DFT results

1. LuYO3 (space group P3m1): DFT-PBEsol Debye temperature Θ<sub>D</sub> from the average sound velocity 354.8 K
2. Al2 Mn1 (space group Fm-3m, cubic): DFT (r2SCAN) Debye temperature Θ<sub>D</sub> from the average sound velocity 357.9 K
3. B2 AuMn: DFT (r2SCAN) (remark: not the ground state) Debye temperature Θ<sub>D</sub> from the average sound velocity 214.2 K
4. Li1 Sc1 Se2 (space group Imma, orthorhombic): SevenNet-l3i5+D3(BJ) (machine-learned potential) Debye temperature Θ<sub>D</sub> from the average sound velocity 345.3 K
5. Na1 O2 Pb1 (space group P4/mmm, tetragonal): DFT-PBEsol Debye temperature Θ<sub>D</sub> from the average sound velocity 368.3 K
6. Ge1 Si1 Sn2 (space group Pm, monoclinic): MACE-MPA-0 (machine-learned potential) Debye temperature Θ<sub>D</sub> from the average sound velocity 219.7 K
7. scandium orthoaluminate (ScAlO<sub>3</sub>) (space group R32, rhombohedral), R32-type order, 88% pairs of dissimilar atoms: rigid-ion Morse (force field) Debye temperature Θ<sub>D</sub> from the average sound velocity 790.9 K
8. SnSiO4 (space group Cmmm), on the lattice of SnGeO4: DFT (r2SCAN) Debye temperature Θ<sub>D</sub> from the average sound velocity 677.4 K